Calculated properties

Calculations on AgScHfS4 in No. 74 with r2SCAN meta-GGA yield a highest polar longitudinal frequency of 365 cm-1.

Calculations on Mn2PdO6 in No. 12 with r2SCAN+U+rVV10 and HSE06 yield a highest polar longitudinal frequency of 700 cm-1.